Simulation summary

## wurtzite AlN (P63mc), Ca on Al's site next to O on N's site, charge +1, spin 1/2, about C1 symmetry, nucleus: N with 4 Al at 1.85 to 1.91 Å, 2.81 Å from the atom with the most spin
hybrid DFT (HSE06) results
atomic p spin population ρp (PAW sphere): 0.041 electrons

## α-aluminum(III) oxide (R3̄c), substitutional Pt impurity at the Al site, charge 0, spin 1/2, about C1 symmetry, nucleus: O with 3 Al at 1.81 to 1.96 Å and 1 Pt at 2.19 Å, 2.19 Å from the atom with the most spin
hybrid DFT (HSE06) results
atomic p spin population ρp (PAW sphere): 0.129 electrons

## anatase titanium(IV) oxide, substitutional Cr impurity at the Ti site, charge -1, spin 3/2, about D2d symmetry, nucleus: O with 2 Ti at 1.90 to 1.91 Å and 1 Cr at 1.98 Å, 1.98 Å from the atom with the most spin, mean of 2 alike
hybrid DFT (HSE06) results
atomic p spin population ρp (PAW sphere): -0.001 electrons

## rock-salt magnesium monoxide, substitutional Pd impurity at the Mg site, charge 0, spin 1, about Oh symmetry, nucleus: O with 5 Mg at 2.04 to 2.11 Å and 1 Pd at 2.20 Å, 2.2 Å from the atom with the most spin, mean of 6 alike
hybrid DFT (HSE06) results
atomic p spin population ρp (PAW sphere): 0.086 electrons

## cubic yttrium sesquioxide, O-site vacancy next to a substitutional Hf impurity at the Y site, charge 0, spin 1/2, on the Y site with 6 O at a mean 2.28 Å, about C1 symmetry, nucleus: O with 4 Y at 2.23 to 2.31 Å, 2.31 Å from the atom with the most spin
hybrid DFT (HSE06) results
atomic p spin population ρp (PAW sphere): 0.011 electrons

## alpha-quartz SiO2 (P3221), Ge on Si's site next to S on O's site, charge -1, spin 1/2, about C1 symmetry, nucleus: O with 1 Si at 1.58 Å and 1 Ge at 1.82 Å, 1.82 Å from the atom with the most spin
hybrid DFT (HSE06) results
remark: a lower, rearranged state exists
atomic p spin population ρp (PAW sphere): 0.008 electrons

## beta-gallium sesquioxide, substitutional Au impurity at the Ga site, charge -1, spin 1/2, on the Ga site with 6 O at a mean 2.00 Å, about C1 symmetry, nucleus: O with 2 Ga at 1.81 to 1.91 Å and 1 Au at 2.15 Å, 2.15 Å from the atom with the most spin
hybrid DFT (HSE06) results
atomic p spin population ρp (PAW sphere): 0.106 electrons

## monoclinic HfO2 (P21/c), Sr on Hf's site next to Ta on Hf's site, charge 0, spin 1/2, about C1 symmetry, nucleus: O with 2 Hf at 2.03 to 2.09 Å, 1 O at 2.08 Å and 1 Sr at 2.37 Å, with the most spin
hybrid DFT (HSE06) results
atomic p spin population ρp (PAW sphere): 0.471 electrons

## carbon (C) (Fd3̄m), substitutional O next to substitutional N, charge 0, spin 1/2, about Cs symmetry, nucleus: N with 3 C at 1.44 to 1.46 Å, part of the defect, 2.98 Å from the atom with the most spin
hybrid DFT (HSE06) results
atomic p spin population ρp (PAW sphere): 0.003 electrons

## boron nitride (BN) (F4̄3m), N-site vacancy next to a substitutional Mg impurity at the B site, charge -1, spin 1/2, about Cs symmetry, nucleus: N with 4 B at 1.54 to 1.58 Å, 1.54 Å from the atom with the most spin, mean of 2 alike
hybrid DFT (HSE06) results
atomic p spin population ρp (PAW sphere): 0.010 electrons

## baddeleyite (zirconium(IV) oxide), substitutional La impurity at the Zr site next to a substitutional F impurity at the O site, charge +1, spin 1/2, on the O site with 3 Zr at a mean 2.09 Å, about C1 symmetry, nucleus: O with 2 Zr at 2.06 to 2.12 Å, 1 O at 2.10 Å and 1 La at 2.36 Å, with the most spin
hybrid DFT (HSE06) results
remark: a lower, rearranged state exists
atomic p spin population ρp (PAW sphere): 0.422 electrons

## sinoite (disilicon dinitride oxide), substitutional vanadium impurity at the Si site, charge -2, spin 3/2, about C1 symmetry, nucleus: N with 2 Si at 1.65 Å and 1 V at 2.05 Å, 2.05 Å from the atom with the most spin
hybrid DFT (HSE06) results
atomic p spin population ρp (PAW sphere): 0.003 electrons

## ordered Hf₀.₅Zr₀.₅O₂ (Pc), substitutional Ta impurity at the Hf site next to a substitutional Ga impurity at the Hf site, polar orthorhombic phase, Hf and Zr in alternate (001) planes, charge +1, spin 1/2, about C1 symmetry, nucleus: O with 2 Hf at 2.03 to 2.23 Å and 1 Zr at 2.15 Å, 2.61 Å from the atom with the most spin
hybrid DFT (HSE06) results
remark: a lower, rearranged state exists
atomic p spin population ρp (PAW sphere): 0.069 electrons

## α-gallium mononitride, W interstitial defect, charge +2, spin 1, about Cs symmetry, nucleus: N with 4 Ga at 1.99 to 2.00 Å and 1 W at 2.54 Å, 2.54 Å from the atom with the most spin
hybrid DFT (HSE06) results
atomic p spin population ρp (PAW sphere): 0.033 electrons

## wurtzite zinc monoxide, substitutional Ru impurity at the Zn site, charge 0, spin 2, about Cs symmetry, nucleus: O with 3 Zn at 1.95 to 1.98 Å and 1 Ru at 2.08 Å, 2.08 Å from the atom with the most spin, mean of 2 alike
hybrid DFT (HSE06) results
atomic p spin population ρp (PAW sphere): 0.115 electrons

## zircon-type hafnium(IV) silicate, Si-on-Hf antisite defect next to a substitutional N impurity at the O site, charge -2, spin 1/2, about C1 symmetry, nucleus: O with 2 Si at 1.65 to 1.79 Å and 1 Hf at 2.22 Å, 1.79 Å from the atom with the most spin
hybrid DFT (HSE06) results
atomic p spin population ρp (PAW sphere): 0.027 electrons